{"formula": "Hg2SnGeAs4", "sg": "I-4", "xc": "PBEsol", "single-crystal elastic constant C44 [GPa]": 35.05, "VRH Poisson's ratio": 0.305, "longitudinal wave speed c_L in a polycrystal [km s⁻¹]": 3.651, "transverse acoustic velocity v_T in polycrystalline form [km s⁻¹]": 1.935, "Debye characteristic temperature from elastic data [K]": 215.7}
{"formula": "Rb2SnZn2Te4", "sg": "C2/m", "xc": "HSE06", "mean atomic volume [A^3/atom]": 34.8}
{"formula": "VPd3Cu2", "sg": "P4/mmm", "xc": "LDA", "mean atomic volume [A^3/atom]": 12.9}
{"formula": "Pb4CGe3", "sg": "P-4m2", "xc": "PBEsol", "mean density of states in a window of roughly ±0.2 eV centred on E_F [states/eV per atom]": 0.253}
{"formula": "MgAlSiN3", "sg": "P21", "xc": "PBEsol", "mean atomic volume [A^3/atom]": 10.6}
{"formula": "Li2CsCl3", "sg": "Immm", "xc": "r2SCAN0", "theoretical minimum vertical band gap [eV]": 7.796}
{"formula": "CsY2TlSe4", "sg": "P-6m2", "xc": "HSE06", "theoretical minimum vertical band gap [eV]": 3.062}
{"formula": "RbKNaSb", "sg": "P63mc", "xc": "MS-PBEl", "remark": "doubtful: the cell isn't fully relaxed", "theoretical E_gap [eV]": 0.69}